crystal, system, theory, remark, I_IR per cell (E ⊥ surface) [km/mol]
(101)-oriented alpha-cristobalite SiO2 with 4.9 Q3 Si-OH surface sites per nm², "band of the O-H stretch of hydrogen-bonded OH bonded to Si (one mode per cell) at the reacting site after the step O-H* + Ir(EtCp)(cod) → O-Ir(cod)* + EtCpH (cod = 1,5-cyclooctadiene), cell area 1.6 nm²", rev-vdW-DF2, not checked against measurements; the product may have lower forms, 30